At the r2SCAN+SOC level, a (0001)-oriented surface of rhombohedral Au2PdMg4 (R-3m) (7.3 Å thick layer) shows an electron work function of 3.4 eV.
According to r²SCAN, a (110)-oriented surface of tetragonal CrW2 (I4/mmm) (10.8 Å thick layer) has an electron work function of 4.8 eV.
According to GGA-PBEsol, the (100) surface of ZrPS (P4/nmm) (7.1 Å film) has an electron work function of 4.5 eV.
According to DFT-LDA, a 2D sheet of NbZrHfS6 has an electron work function of 5.7 eV.
At the GGA-PBEsol level, a (001)-oriented surface of orthorhombic Co3FeGe (Cmcm) (4.0 Å thick layer) shows an electron work function of 4.8 eV.
At the HISS+SOC level, a (100)-oriented surface of tetragonal AuNb2 (P4/nmm) (6.7 Å thick layer) shows an electron work function of 3.7 eV.
According to HSE, a (11-20)-oriented surface of rhombohedral Sc5C (R-3m) (4.9 Å thick layer) has an electron work function of 3.2 eV.
At the r²SCAN level, the (11-20) surface of La3P2S (P-3m1) (10.5 Å film) shows an electron work function of 2.7 eV.
At the r²SCAN level, the (100) surface of TiRh5Zn2 (I4/mmm) (5.9 Å film) shows an electron work function of 4.8 eV.
According to r²SCAN, a (010)-oriented surface of orthorhombic Ru5V7 (Cmmm) (18.9 Å thick layer) has an electron work function of 4.8 eV.
At the r²SCAN level, a (110)-oriented surface of tetragonal Ru2MoHf3 (P4/mmm) (4.5 Å thick layer) shows an electron work function of 3.9 eV.
According to r2SCAN+SOC, the (001) surface of IrGe4 (Ccce) (5.7 Å film) has an electron work function of 4.3 eV.
According to HSEsol, a (11-20)-oriented surface of hexagonal InNb4C2P (P-6m2) (4.8 Å thick layer) has an electron work function of 4.0 eV.
According to DFT-LDA, a (001)-oriented surface of monoclinic Rh6IrFe2 (C2/m) (6.4 Å thick layer) has an electron work function of 5.2 eV.
According to r²SCAN, a (010)-oriented surface of orthorhombic InBi2SbTe6 (Imm2) (6.3 Å thick layer) has an electron work function of 4.1 eV.
According to r²SCAN, a nickel atom occupying an iridium lattice site (Ni_Ir) in a sheet of IrSF (1 of 12 replaced) (remark: doubtful) has an electron work function of 5.3 eV.
According to HSE, a (11-20)-oriented surface of trigonal NiCo2Ti2Si4 (P-3m1) (7.6 Å thick layer) has an electron work function of 4.4 eV.
At the r2SCAN+D3(BJ)-ATM level, a (010)-oriented surface of orthorhombic CaBaSi (Pnma) (5.0 Å thick layer) shows an electron work function of 2.0 eV.
According to r²SCAN, a (100)-oriented surface of tetragonal CuAuPtTi (I-4m2) (11.7 Å thick layer) has an electron work function of 4.9 eV.
At the BLYP level, a (100)-oriented surface of orthorhombic RuHfSi (Pnma) (6.4 Å thick layer) shows an electron work function of 4.0 eV.
According to r²SCAN, a (100)-oriented surface of orthorhombic Au2PdTi (Pmmn) (9.4 Å thick layer) has an electron work function of 4.8 eV.
At the optPBE-vdW level, a (001)-oriented surface of orthorhombic AuPd4 (Immm) (20.8 Å thick layer) shows an electron work function of 5.2 eV.
According to HSE, a (10-10) film of Ag5Al (about 9 Å thick ({11-20} on the underlying hexagonal axes), with Cu for the outermost Ag) has an electron work function of 4.4 eV.
According to r²SCAN, a (001)-oriented surface of orthorhombic Rh2Mo (Pnma) (12.3 Å thick layer) has an electron work function of 4.3 eV.